compound  symmetry  case  functional  remark  surface energy [J/m²]
VMnInF6(11-20) surface  P312  5.5 Å slab  PBEsol+U  doubtful: it includes the strain energy of another functional's geometry  0.3
InBi (indium bismuthide)  P4/nmm  (101) slab, 3.5 Å slab  HSE12+SOC  doubtful: it includes the strain energy of another functional's geometry  0.3
Nb4B2SnS(11-20) surface  P-6m2  8.2 Å slab  DFT (r2SCAN)  -  2.5
HgTlCl3(010) surface  Pnma  4.3 Å slab  HISS  doubtful: it includes the strain energy of another functional's geometry  0.1
In2MgAs2(11-20) surface  P6_3/mmc  8.1 Å slab  r2SCAN+rVV10+SOC  doubtful: it includes the strain energy of another functional's geometry  0.8
ordered Ga0.5Al0.5P(100) surface  C2/m  19.3 Å slab  DFT-LDA  doubtful: it includes the strain energy of another functional's geometry  0.6
AlNi2Mo(110) surface  P4/mmm  3.8 Å slab  DFT (r2SCAN)  -  2.1
Sn2Zn2Ca(100) surface  I4/mmm  6.7 Å slab  PET-OMAD-S (machine-learned potential)  -  0.6
Rh2YCa(110) surface  P4/mmm  7.1 Å slab  r2SCAN+D3(BJ)-ATM  -  1.5
PtCo2(001) surface  I4_1/amd  21.9 Å slab  DFT (PBEsol)  -  2.4
AcCN2F(010) surface  P2_1/m  10.3 Å slab  SevenNet-0 (machine-learned potential)  -  0.6
Sc2S2Se  Immm  (100) surface, 14.9 Å film  DFT-LDA  doubtful: it includes the strain energy of another functional's geometry  1.1
Rh3Ga  Pmmn  (100) surface, 4.4 Å film  PET-OMat-S (machine-learned potential)  -  1.6
Ag3RbTe2(110) surface  C2/m  8.7 Å slab  HISS+SOC  doubtful: it includes the strain energy of another functional's geometry  0.3
InAuPdLa(11-20) surface  R3m  4.7 Å slab  DFT (r2SCAN)  -  0.9
Zn3TiZr2(101) surface  P4/mmm  9.2 Å slab  HISS  doubtful: it includes the strain energy of another functional's geometry  2.1
RuTlCs2F6(110) surface  Fm-3m  6.5 Å slab  PET-OMat-S (machine-learned potential)  -  0.2
In2ZnPdPt2Hf3(010) surface  Amm2  19.3 Å slab  DFT (r2SCAN)  -  1.8
SnNi8As2(001) surface  P-1  6.0 Å slab  DFT (PBEsol)  -  1.7
NiLaCa2(110) surface  P4mm  5.0 Å slab  hybrid DFT (HSE06)  doubtful: it includes the strain energy of another functional's geometry  0.5
RhLaBa2(100) surface  P4/nmm  12.3 Å slab  PET-OMat-S (machine-learned potential)  -  0.4
hexagonal palladium monotelluride(10-10) surface  -  10.8 Å slab  DFT (PBEsol)  -  0.6
Cu5Ni(11-20) surface  P-3m1  3.8 Å slab  MACE-MPA-0 (machine-learned potential)  -  1.7
Cu2Ti(10-10) surface  P6/mmm  14.5 Å slab  DFT-LDA  doubtful: it includes the strain energy of another functional's geometry  2.5
Ga2Al3N5  I4/mmm  (001) surface, 10.3 Å film  WC  doubtful: it includes the strain energy of another functional's geometry  1.5
PtNb4(100) surface  Fmmm  5.2 Å slab  DFT (PBEsol)  -  2.6
Al2InAs3(100) surface  Pmn2_1  4.1 Å slab  hybrid DFT (HSE06)  -  0.6
CuAcF6(11-20) surface  R-3m  3.6 Å slab  hybrid DFT (HSE06)  -  0.4
Hf5Zn  P4/mmm  (110) surface, 4.4 Å film  HSE03  doubtful: it includes the strain energy of another functional's geometry  1.6
GaHf2N(11-20) surface  R-3m  4.8 Å slab  DFT (r2SCAN)  -  2.0
Sc4GeO8  C2/m  (100) surface, 5.0 Å film  rigid-ion Morse (force field)  -  1.5
Bi2Pd4Sr(001) surface  P4_2/mnm  10.9 Å slab  PET-OMat-S (machine-learned potential)  -  0.8